Q: What does r²SCAN with half a core hole give for a hydroxyl's O at interstitial H (charge +1) in InGaZnO₄ (amorphous, low density, 5.24 g/cm³) (remark: such values missed their lab check; a learned potential made the glass; some sites aren't minima in HSE06; some sites include a lasting rearrangement of the glass)?
A: The shift of the onset of the O K-edge absorption (relative to the same atom without the defect, mean over the 3 sites where it's bonded to 1 In, 1 Ga and 1 Zn) is 2.19 eV, the shift of the onset of the O K-edge absorption (relative to the same atom without the defect, mean over the 3 sites where it's bonded to 3 Zn) is 2.49 eV, the shift of the centroid of the O K-edge absorption (relative to the same atom without the defect, mean over 36 sites) is 1.35 eV, the shift of the centroid of the O K-edge absorption (relative to the same atom without the defect, lowest of 36 sites) is 0.87 eV and the shift of the centroid of the O K-edge absorption (relative to the same atom without the defect, highest of 36 sites) is 1.97 eV.